DFT results

## AlIn$_{3}$P$_{4}$ (space group Cmce)
r2SCAN results
remark: doubtful: the cell and its end members may not have kept one structure
enthalpy of mixing ΔH$_{mix}$ from the P63/mmc end members AlP and InP: 44.25 meV per atom

## Sc$_{3}$BiTe$_{2}$ (space group I4/mmm)
PBEsol results
formation energy from the elements: -1.03 eV/atom

## Mg5In6Ga (space group Immm), Cd substituting for Mg (site 3 of 3), 6.67% Cd
r2SCAN results
average DOS within approximately ±0.4 eV of the Fermi level: 0.369 states/eV per atom

## Co4ZnAl5 (space group P4/mmm), (110) surface, 6.0 Å film
BEEF-vdW results
calculated band gap: 0.00 eV

## MgCuSiO$_{4}$ (space group Imma)
MACE-MPA-0 (machine-learned potential) results
formation energy from the elements: -2.13 eV/atom

## In4GaAs4Sb (space group Cm), (010) surface, 8.6 Å film
HSE06 results
ionization energy: 5.22 eV

## BaSr$_{3}$Rh$_{2}$H$_{10}$ (space group Pmm2)
r2SCAN results
formation energy from the elements: -0.65 eV/atom

## Cs$_{2}$NaVI$_{6}$ (space group P$\bar{3}$m1)
HSE06 results
highest spin magnetic moment among all atomic sites: 2.017 μ_B

## La$_{2}$CoCuO$_{6}$(11$\bar{2}$0) surface (space group R$\bar{3}$), 8.2 Å slab
r2SCAN results
remark: doubtful
conduction band minimum below the vacuum level: 5.21 eV

## VPtAl$_{2}$ (space group P4/mmm)
SOGGA results
remark: doubtful: the average over energy may be far from the value at the Fermi level itself, and can even change the other way
average DOS within approximately ±0.4 eV of the Fermi level: 0.749 states/eV per atom

## Hf2Si (space group I4/mcm)
HSE12s results
average DOS within approximately ±0.4 eV of the Fermi level: 0.318 states/eV per atom

## WSnS$_{4}$ (space group C2/m), sheet, 4-layer-thick film
r2SCAN+D3(BJ) results
remark: doubtful
cleavage energy: 0.33 J/m2